GGA-PBE predicts that MoS2 (molybdenum disulfide) [R3m, rhombohedral] has a mass density of 4.07 g/cm^3, a formation energy with respect to competing phases of -292 meV per atom and a cohesion energy of 5.04 eV per atom. When MoS2 (P63/mmc) is measured, the cohesive energy is 5.18 eV per atom. When MoS2 (hexagonal, molybdenite, P63/mmc) is measured, the density is 5.06 g/cm³ (288 K).